Calculated properties

Compound & Symmetry & Case & Method & Result \\
\hline
tetragonal Rb$_4$Mn$_3$F$_{10}$ & I4/mmm & - & r2SCAN+U & mean atomic volume 16.3 Å³ per atom \\
tetragonal Sc$_2$CuGa$_8$ & P4/mmm & interstitial Co atom (Co$_{i}$) & r2SCAN meta-GGA & Co binding energy (one added atom) 0.50 eV; effective volume of one added cobalt atom 5.6 Å^3; total magnetic moment of the cell with one extra Co atom relative to the pristine cell 0.00 Bohr magnetons \\